First-principles data

At the DD-PBE0 on HSE06 geometries level, a pair made of a fluorine substitutional on oxygen and an yttrium substitutional on hafnium in polar orthorhombic HfO2 [No. 29] (charge -1, spin 1/2, on the O site with 3 Hf at a mean 2.10 Å, about C1 symmetry, nucleus: Hf with 7 O at 2.06 to 2.25 Å, 3.15 Å from the atom with the most spin) (remark: this charge is never the stable one; the electron may be partly the host's own) shows an integrated spin magnetization in the atom's Voronoi volume of 0.220 electrons.
According to r²SCAN on HSE06 geometries, an interstitial molybdenum atom in 4H-SiC [No. 186] (4H polytype, charge +1, spin 1/2, about C3v symmetry, nucleus: C with 4 Si at 1.88 Å, 5.08 Å from the atom with the most spin, mean of 3 alike) has an integrated spin magnetization in the atom's Voronoi volume of 0.006 electrons.
At the PBEsol on HSE06 geometries level, Au on Si's site next to Se on Si's site in diamond cubic Si [Fd-3m] (charge 0, spin 1/2, about Cs symmetry, nucleus: Si with 3 Si at 2.32 to 2.36 Å and 1 Au at 2.37 Å, 2.37 Å from the atom with the most spin, mean of 2 alike) (remark: not a gapped ground state in this method; sensitive to the k-mesh) shows an integrated spin magnetization in the atom's Voronoi volume of 0.129 electrons.
At the DD-PBE0 on HSE06 geometries level, a pair made of a boron substitutional on aluminum and an yttrium substitutional on aluminum in AlN (charge +1, spin 1/2, about Cs symmetry, nucleus: Y with 5 N at 2.15 to 2.96 Å, part of the defect, 2.96 Å from the atom with the most spin) shows an integrated spin magnetization in the atom's Voronoi volume of 0.000 electrons.
According to DD-PBE0 on HSE06 geometries, a pair made of a germanium substitutional on lanthanum and the oxygen self-interstitial in A-type La2O3 (charge +2, spin 1/2, about C1 symmetry, nucleus: La with 7 O at 2.31 to 2.72 Å, 3.64 Å from the atom with the most spin) has an integrated spin magnetization in the atom's Voronoi volume of 0.005 electrons.
At the HSE06 level, Sr on Hf's site next to Ta on Hf's site in HfZrO4 [Pc] (polar orthorhombic phase, Hf and Zr in alternate (001) planes, charge -2, spin 1/2, about C1 symmetry, nucleus: Hf with 7 O at 2.03 to 2.26 Å, 3.75 Å from the atom with the most spin) shows an integrated spin magnetization in the atom's Voronoi volume of 0.005 electrons and a d-orbital spin population in the atom's PAW sphere of 0.005 electrons.
According to PBEsol on HSE06 geometries, a pair made of an yttrium substitutional on aluminum and the oxygen self-interstitial in alpha-Al2O3 (charge +1, spin 1/2, about C1 symmetry, nucleus: Y with 10 O at 2.02 to 3.05 Å, part of the defect, 2.45 Å from the atom with the most spin) has an integrated spin magnetization in the atom's Voronoi volume of -0.003 electrons.
According to r²SCAN on HSE06 geometries, a pair made of a carbon substitutional on oxygen and a calcium substitutional on gallium in β-Ga2O3 [No. 12] (charge 0, spin 1/2, on the O site with 3 Ga at a mean 1.91 Å and the Ga site with 6 O at a mean 2.00 Å, about C1 symmetry, nucleus: C with 1 O at 1.42 Å, 2 Ga at 1.95 to 2.06 Å and 1 Ca at 2.58 Å, part of the defect and with the most spin) has an integrated spin magnetization in the atom's Voronoi volume of 0.715 electrons.
At the DD-PBE0 on HSE06 geometries level, a pair made of a chlorine substitutional on oxygen and an interstitial hydrogen atom in m-ZrO2 (charge -1, spin 1/2, on the O site with 3 Zr at a mean 2.09 Å, about C1 symmetry, nucleus: Zr with 6 O at 2.04 to 2.38 Å, 1 H at 2.11 Å and 1 Cl at 2.73 Å, 3.56 Å from the atom with the most spin) shows an integrated spin magnetization in the atom's Voronoi volume of 0.022 electrons.
At the r²SCAN on HSE06 geometries level, a pair made of a hafnium substitutional on silicon and a nitrogen substitutional on oxygen in α-quartz SiO2 (charge +2, spin 1/2, about C1 symmetry, nucleus: Si with 3 O at 1.58 to 1.70 Å and 1 N at 1.80 Å, 1.8 Å from the atom with the most spin) shows an integrated spin magnetization in the atom's Voronoi volume of 0.007 electrons.
At the HSE06 level, a pair made of a silicon substitutional on germanium and an yttrium substitutional on germanium in hexagonal GeO2 (charge 0, spin 1/2, about C1 symmetry, nucleus: Y with 6 O at 2.04 to 3.06 Å, part of the defect, 2.48 Å from the atom with the most spin) (remark: a lower, rearranged state exists) shows an integrated spin magnetization in the atom's Voronoi volume of -0.007 electrons, a PAW-sphere s spin population of the atom of -0.001 electrons, a net p-electron spin within the atom's projector augmented-wave sphere of -0.003 electrons and a d-orbital spin population in the atom's PAW sphere of -0.008 electrons.
At the r²SCAN on HSE06 geometries level, Be on C's site in C [Fd-3m] (charge 0, spin 1, about Cs symmetry, nucleus: C with 4 C at 1.54 Å, 4.45 Å from the atom with the most spin, mean of 2 alike) shows an integrated spin magnetization in the atom's Voronoi volume of 0.019 electrons.